DFT results

kesterite-type Cu₂GeTe₄Zn, gold replacing zinc, sublattice concentration 1/5; PBEsol (remark: doubtful); energy of substitution 0.8 eV
Ge2STe (Cm), In substituting for Ge (site 1 of 2), 1 in 18; AM05 (remark: doubtful: it includes the strain energy of another functional's geometry); energy of substitution -0.2 eV
As₂GaIn₂P (Imm2), cadmium replacing indium (next to 4 As), sublattice concentration 1/10; PBE; energy of substitution 0.8 eV
3C-CGe, phosphorus replacing germanium, sublattice concentration 1/16; r2SCAN; energy of substitution 1.0 eV
alpha-N₄Si₃, carbon replacing nitrogen (site 4 of 4), sublattice concentration 1/16; PBEsol; energy of substitution 4.0 eV
tetragonal C₂Y (I4/mmm), scandium replacing yttrium, sublattice concentration 1/8; r2SCAN; energy of substitution 0.6 eV
MgTiTa2O8 (P2), Ru substituting for Ta (6-fold site), 1 in 4; r2SCAN (remark: doubtful: it includes the strain energy of another functional's geometry); energy of substitution 7.5 eV
SeZn, indium replacing zinc, sublattice concentration 1/16; LDA (remark: doubtful: it includes the strain energy of another functional's geometry); energy of substitution 1.6 eV
PbS₂Se₂Ti (P3m1), niobium replacing lead, sublattice concentration 1/4; MACE-MPA-0 (machine-learned potential) (remark: doubtful: it includes the strain energy of another functional's geometry); energy of substitution -3.0 eV
TiW (Cmmm), scandium replacing titanium, sublattice concentration 1/16; PBEsol; energy of substitution 0.8 eV
ordered Ga₀.₇₅Al₀.₂₅P (Amm2), tin replacing gallium (site 2 of 2), sublattice concentration 1/12; PBE; energy of substitution 1.8 eV
Ga₃Zr (I4/mmm), tantalum replacing zirconium, sublattice concentration 1/9; PET-OMat-S (machine-learned potential); energy of substitution 1.4 eV
BNS₂Ti₄ (P3̄m1), carbon replacing nitrogen, sublattice concentration 1/4; PBE (remark: doubtful: it includes the strain energy of another functional's geometry); energy of substitution 1.2 eV
S₄TaW, lanthanum replacing tantalum in a sheet, sublattice concentration 1/6; r2SCAN; energy of substitution 1.2 eV
NbP (I4₁md), tin replacing phosphorus, sublattice concentration 1/18; PBE (remark: doubtful: it includes the strain energy of another functional's geometry); energy of substitution 3.6 eV
Zn3P2 (Ia-3), Sn substituting for P (site 1 of 2), 1 in 16; PBEsol; energy of substitution 1.6 eV